Within vdW-DF3-opt2, the (110) surface plane of N1 O1 Zr4 (I41md) (t_film = 5.4 Å) is found to have a work function φ of 3.71 eV.

Al1 Nb3 Pt1 W3 (R3) was studied in BEEF-vdW, where its calculated bandgap energy equals 0.00 eV.

The (11-20) surface plane of Au1 Rb1 Te1 (P63/mmc) (t_film = 9.4 Å) was studied in rSCAN, where its electron affinity χ equals 2.38 eV.

The (010) surface plane of Mo1 Ni1 Ru1 (P21/m) (t_film = 4.2 Å) was studied in r2SCAN+rVV10 (remark: doubtful: it includes the strain energy of another functional's geometry), where its surface formation energy equals 2.85 J/m².

W_V⁰ (5-fold site) in S5 Te3 V2 W2 (Pm) (calculated in a cell of 24 atoms) was studied in rVV10, where its electronic density of states near the Fermi level (within about 0.4 eV) equals 0.485 states/eV per atom.

V_Pt⁰ (next to 8 Al and 2 Ir) in Al8 Cu1 Ir1 Pt2 (C222) (calculated in a cell of 36 atoms) was studied in HSE06, where its electronic density of states near the Fermi level (within about 0.4 eV) equals 0.335 states/eV per atom.

Within r2SCAN, V_Ca⁰ in Br1 Ca2 H3 (P-3m1) (54-atom supercell, elemental reference states) (remark: doubtful: the cell, or its vacuum, may be too small for this result) is found to have an E_f of 3.59 eV.

Within r2SCAN+SOC, the (101) surface plane of Hf1 Si3 Ta4 (I4/mcm) (t_film = 11.3 Å) is found to have a work function φ of 4.10 eV.

The (101) surface plane of Ga4 Sc1 Ti2 (I4/mmm) (t_film = 16.6 Å) was studied in BEEF-vdW, where its calculated bandgap energy equals 0.00 eV.

Within SevenNet-l3i5 (machine-learned potential), the (010) surface plane of Fe1 Sc4 Te1 (C2/c) (t_film = 12.1 Å) is found to have a surface formation energy of 0.47 J/m².

Within BEEF-vdW, the (100) surface of W2Mo8Cr (C2/m) (15.3 Å film) is found to have a calculated bandgap energy of 0.00 eV.

Within LDA, a 2D sheet of Ge1 Te1 (R-3m) (2 monolayers) is found to have an electron affinity χ of 4.29 eV. As measured, Ge1 Te1 (R3m) has an electron affinity of 4.2 eV (2e+20 carriers per cm³, from Al-Al2O3-Ge1 Te1 junction, tunnelling).